First-principles data

According to PBEsol, Co2MnPd (P4/nmm, no. 129) has a longitudinal speed of sound in a polycrystal of 5.621 km/s, a transverse speed of sound in a polycrystal of 3.014 km/s and an elastic Debye temperature of 440.0 K.
At the PBEsol level, YTaN2O (P4mm, no. 99) (at 10 gigapascals) shows a volume of 12 Å³ per atom.
At the HSE06 level, Na2HF (P4/mmm, no. 123) shows a calculated band gap of 4.8 eV.
According to LDA, Ta12RhAuSb2 (Pmm2) has a density of states within about 0.4 eV of the Fermi level of 0.848 states/eV per atom.
According to r²SCAN, CaTeF6 (C2/m, no. 12) has an onset of strong absorption (10 per μm) of 4.959 eV, a reflectance at 589 nm of 5.134 %, a refractive index at 589 nm of 1.586, an extinction coefficient at 589 nm of 0.000, a refractive index at 193 nm of 1.056 and an extinction coefficient at 193 nm of 0.000.
According to MACE-MPA-0 (machine-learned potential), CrC (Fm-3m) (-2% biaxial strain in the (001) plane) (remark: without LO-TO splitting) has a top optical phonon of 341 cm⁻¹.
According to PBEsol, ordered AmOBr0.5Cl0.5 (P4mm, no. 99) ((100)-plane biaxial strain: +3%) has a largest spin moment on one atom of 6.037 μB, an energy relative to the unstrained cell of 9.105 meV/atom and a mean in-plane stress, positive in tension of 2.784 GPa.
According to HSE06+D3(BJ), SnH3BrClF (Pnma, no. 62) has a mean electron mass of 2.02 electron masses.
According to r²SCAN, vacancy-ordered double perovskite Cs2HfBr6 (Fm-3m) (on the lattice of Cs2PoBr6) has a mean distance to the nearest neighbour of 2.917 Å and a mean distance from the Hf site to its 6 nearest neighbours of 2.623 Å.
According to AM05, BaTi2AlO6 (Cm, no. 8) has a calculated band gap of 0.0 eV.
At the r²SCAN level, BaCa2CuSi2O8 (P-3m1, no. 164) shows a volume of 12 Å³ per atom.
According to PBEsol, BaBi2Al2O7 (R32, no. 155) (uniaxial strain ε = -2% along [0001]) has an energy relative to the unstrained cell of 1.811 meV/atom and a uniaxial stress, positive in tension of -1.442 GPa.